Simulation summary

| Compound | Symmetry | Theory | m_e* at 30° from c [m_e] | Electron effective mass at 30° from the normal to the bc plane [m_e] | Effective electron mass in the b direction [m_e] |
|---|---|---|---|---|---|
| monoclinic Zn₃TeSe₂ | Cc, No. 9 | r2SCAN+rVV10 | 0.13 | 0.13 | 0.13 |